formula & space group & system & theory & remark & result & experiment \\
\hline
CsOsNO3 & Pnma, No. 62 & chlorine substitutional on oxygen (3-fold site), 1 out of 12 & HSE06 & - & calculated max. energy gap near E_F 2.003 eV; calculated electronic gap between occupied and empty levels 1.981 eV; total spin magnetic moment of the cell 1 μB; highest spin moment of any atom 0.322 μB & - \\
Cd2Zn3S2Te3 & R3m & neutral Zn interstitial, 30-atom cell & PBEsol & - & calculated max. energy gap near E_F 0.670 eV; calculated electronic gap between occupied and empty levels 0.670 eV & - \\
BaAs2Te2Se6 & P-1, No. 2 & - & HSE06 & - & calculated max. energy gap near E_F 0.964 eV; calculated electronic gap between occupied and empty levels 0.964 eV & - \\
In2Ga2Al3Sb7 & P1 & - & HSE03 & - & calculated max. energy gap near E_F 0.973 eV; calculated electronic gap between occupied and empty levels 0.973 eV & - \\
Na5InS4 & P2_1/m, No. 11 & neutral sulfur vacancy (site 2 of 3), supercell size: 40 atoms & DD-r²SCANH & - & calculated max. energy gap near E_F 3.421 eV; calculated electronic gap between occupied and empty levels 3.421 eV & - \\
KBC4N4 & I4_1/a, No. 88 & neutral carbon self-interstitial, supercell size: 40 atoms & SOGGA11 & - & calculated max. energy gap near E_F 2.653 eV; calculated electronic gap between occupied and empty levels 2.653 eV & - \\
ordered CdS0.2Te0.8 & Cm, No. 8 & bismuth substitutional on tellurium (site 2 of 2), 1 out of 12 & MS1 & - & calculated max. energy gap near E_F 0.428 eV; calculated electronic gap between occupied and empty levels 0.000 eV & - \\
ScNiAlO4 & Imma, No. 74 & - & LDA & not the ground state; doubtful & calculated max. energy gap near E_F 0.800 eV & - \\
zinc blende ZnTe & - & iridium substitutional on zinc, 1 out of 16 & HISS & - & calculated max. energy gap near E_F 1.565 eV; calculated electronic gap between occupied and empty levels 1.565 eV; total spin magnetic moment of the cell 3 μB; highest spin moment of any atom 1.735 μB & undoped ZnTe (F-43m): band gap 2.26 eV (298 K) \\
germanium(IV) nitride & I4_1/amd, No. 141 & niobium substitutional on germanium (4-fold site), 1 out of 12 & TPSS & doubtful: the moment doesn't fit the electron count, so bands are partly filled on this k-mesh & calculated max. energy gap near E_F 1.855 eV; calculated electronic gap between occupied and empty levels 0.000 eV & - \\
paratellurite (tellurium dioxide) & - & bismuth substitutional on tellurium, 1 out of 8 & mBJ & - & calculated max. energy gap near E_F 3.393 eV; calculated electronic gap between occupied and empty levels 0.000 eV & undoped TeO2 (P41212): optical gap 3.5 eV \\
K4Ag2SbBi & Amm2, No. 38 & - & HSE06 & - & calculated max. energy gap near E_F 1.566 eV; calculated electronic gap between occupied and empty levels 1.566 eV & - \\
Rb2As3 & Fmmm, No. 69 & neutral rubidium vacancy (10-fold site), supercell size: 30 atoms & HSE06 & - & calculated max. energy gap near E_F 0.829 eV; calculated electronic gap between occupied and empty levels 0.000 eV & - \\
ZrPtS3Te & P3m1, No. 156 & - & GW (G₀W₀@r²SCAN) & doubtful & calculated max. energy gap near E_F 0.720 eV; calculated electronic gap between occupied and empty levels 0.720 eV & - \\
Fr2GeAs2 & C2/c & neutral Ge-on-As antisite, 30-atom cell & r2SCAN & - & calculated max. energy gap near E_F 0.550 eV; calculated electronic gap between occupied and empty levels 0.550 eV & - \\
ordered Sn0.5Ge2Si0.5N4 & I-4, No. 82 & - & r2SCAN & - & calculated max. energy gap near E_F 2.207 eV; calculated electronic gap between occupied and empty levels 2.207 eV & - \\